First-principles data

Crystal, Symmetry, Method, Remark, Result, measured
Sc2MoFe3, P63/mmc, r2SCAN, -, bandwidth of hyperbolic dispersion 0.00 eV; avg. Im ε_inter for λ from 800 to 2500 nm 45, -
cubic SrAg₃Co₄O₁₂, #204, r²SCAN+U, -, atomic volume 10.2 Å³/atom, -
orthorhombic La₄PtGa₃, #25, r2SCAN, -, "L* 79; CIE 1976 a* coordinate 0.00; CIELAB b* (+ yellow, − blue) 4; C*ab 4", -
orthorhombic SrMg₆Ag₆, #71, r2SCAN, -, average Bader volume of Sr 20.5 Å³; average Bader volume of Mg 10.1 Å³; average Bader volume of Ag 31.1 Å³, -
monoclinic C₁₀H₁₂N₆O₂, #14, r²SCAN+rVV10, -, average QTAIM charge of C 0.49 e; average QTAIM charge of H 0.30 e; average QTAIM charge of O -1.24 e; average QTAIM charge of N -0.99 e, -
U3F12·H2O, Cm, r²SCAN+U, -, calculated minimum direct energy gap 1.65 eV; calculated band gap in the presence of spin-orbit coupling 1.51 eV, band gap 3.8 eV
triclinic Mg₇FeSi₄O₁₆, #2, HSE06, -, calculated energy gap 4.05 eV, -
orthorhombic V₃CoRh₂, #65, r2SCAN, -, θCW -120 K, -
monoclinic YCuSi₃, #10, r2SCAN, -, ε1 at 633 nm 4.3; imaginary relative permittivity (2nk) at 633 nm 25, -
trigonal ordered Ba₀.₅Ca₀.₅CuAs, #164, r2SCAN, -, number of 5p electrons per barium atom in filled states 6.0; occupied Ba 5p band center relative to the Fermi level -14.11 eV; number of 3d electrons per copper atom in filled states 9.8; occupied Cu 3d band center relative to the Fermi level -3.27 eV; number of 4s electrons per arsenic atom in filled states 1.7; occupied As 4s band center relative to the Fermi level -11.19 eV, -
Ba3TeO4Cl2, Amm2, r2SCAN, -, a-axis electron effective mass 1.0 mₑ; c-axis electron effective mass 2.0 mₑ; electron effective mass along b 4.3 mₑ, -
orthorhombic Ba₂BN₂F, #62, r2SCAN, -, number of 2p electrons per fluorine atom in filled states 5.7; VBM-referenced center of mass of the occupied F 2p partial DOS -4.77 eV, -
trigonal ordered Mg₀.₅Zn₀.₅Se, #156, r2SCAN, -, Zn–Se nearest-neighbor distance 2.38 Å; Mg–Se nearest-neighbor distance 2.55 Å, -
orthorhombic Sr₅Au₆, #65, r2SCAN, -, bandwidth of hyperbolic dispersion 0.00 eV; avg. Im ε_inter for λ from 800 to 2500 nm 22, -
orthorhombic Sr₆AgIn₅, #65, r2SCAN, "metallic, and in good metals electrons carry most of the heat", K/G 1.83; compressional wave velocity 3.23 km s⁻¹; transverse speed of sound 1.82 km s⁻¹; mean sound velocity vm 2.02 km s⁻¹; characteristic Debye temperature Θ 188 K; κ_min 0.37 W/(m·K), -
Ni5Ir2Zn, Fmm2, r2SCAN, -, calculated energy gap 0.00 eV, -